DFT results

hexafluoroacetylacetone (enol) adsorbed on aminated monoclinic HfO2(001), with 3.8 bridging NH2 and 3.8 bridging OH per nm² (coverage 0.95 per nm², reacted: split into C5HO2F6 (on Hf) and H (on O), 1 O-H bond opened) was studied in ωB97M-V//r2SCAN+rVV10 (remark: not checked against measurements; the surface is metastable, as it has a lower form; other products may be lower), where its reactive adsorption energy from the gas (negative if exothermic) equals -1.55 eV.